DFT results

W6Si3C2N (P2) (+1% biaxial strain in the (001) plane) was studied in SCAN, where its electronic density of states near the Fermi level (within about 0.4 eV) equals 0.429 states/eV per atom.
rhombohedral ordered Pd4Ga3Sn0.5Ge0.5 (R3) (+1% biaxial strain in the (0001) plane, other dimensions held) was studied in BEEF-vdW, where its electronic density of states near the Fermi level (within about 0.4 eV) equals 0.245 states/eV per atom, its energy relative to the unstrained structure equals 2.324 meV per atom and its average in-plane stress (tensile positive) equals 2.271 GPa.
monoclinic Co2 Ti5 (C2/c) (-1% uniaxial strain along [010]) was studied in r2SCAN (remark: doubtful: the average over energy may be far from the value at the Fermi level itself, and can even change the other way), where its electronic density of states near the Fermi level (within about 0.4 eV) equals 0.866 states/eV per atom.
Within HISS, tetragonal Ag1 Pd1 Ti8 Zn2 (I4/mmm) is found to have an electronic density of states near the Fermi level (within about 0.4 eV) of 0.385 states/eV per atom.
Within HSE06, monoclinic Au7 Ga2 In2 (C2/m) (-1% biaxial strain in the (001) plane) is found to have an electronic density of states near the Fermi level (within about 0.4 eV) of 0.252 states/eV per atom, an energy relative to the unstrained structure of 1.413 meV per atom and an average in-plane stress (tensile positive) of -1.001 GPa.
Within PBEsol, tetragonal Au1 Cr2 Ni1 (P4/mmm) (+2.4% uniaxial strain along [110]) is found to have an electronic density of states near the Fermi level (within about 0.4 eV) of 1.083 states/eV per atom, a max. atomic spin moment ms of 2.166 μ_B, an energy relative to the unstrained structure of 6.114 meV per atom and a uniaxial tensile stress (negative in compression) of 6.261 GPa.
rhombohedral As8 Te3 (R-3m) (at 0.5 GPa) was studied in rev-vdW-DF2 (remark: doubtful: the k-mesh, or the interpolation on it, may be too coarse), where its electronic density of states near the Fermi level (within about 0.4 eV) equals 0.205 states/eV per atom.
Within rVV10, Ti4Ta4TeSe3 (I4mm) (on the lattice of Hf4Ta4TeSe3) is found to have an electronic density of states near the Fermi level (within about 0.4 eV) of 0.768 states/eV per atom, a G_VRH of 27.98 GPa, a VRH-averaged elastic modulus E of 65.45 GPa, a stiffness matrix element C13 of 6.96 GPa, a stiffness matrix element C44 of 14.22 GPa and a vt (polycrystal) of 1.850 km s⁻¹.
Within r2SCAN, cubic Pb1 Pt1 Sr1 (P213) (+3% biaxial strain in the (001) plane, other dimensions held) is found to have an electronic density of states near the Fermi level (within about 0.4 eV) of 0.481 states/eV per atom, an energy relative to the unstrained structure of 16.77 meV per atom and an average in-plane stress (tensile positive) of 2.818 GPa.
cubic Au3 La1 O4 (Pm-3n) was studied in r2SCAN, where its electronic density of states near the Fermi level (within about 0.4 eV) equals 0.298 states/eV per atom.
tetragonal Al2 Co2 Ir1 Mn2 Pd1 (P4mm) was studied in PBEsol, where its electronic density of states near the Fermi level (within about 0.4 eV) equals 0.538 states/eV per atom, its spin polarization around the Fermi energy equals 48.39 %, its max. atomic spin moment ms equals 3.311 μ_B and its energy difference ΔE with respect to the P-4m2 ordered configuration equals 48.64 meV per atom.
L10 NiFe was studied in PBEsol (remark: not the ground state), where its electronic density of states near the Fermi level (within about 0.4 eV) equals 1.260 states/eV per atom and its max. atomic spin moment ms equals 2.343 μ_B. Measurements on Fe0.5Ni0.5 (alloy, Fm-3m) find an ordered moment of 2.54 μB (single crystal, for Fe, 300 K, disordered, neutron scattering).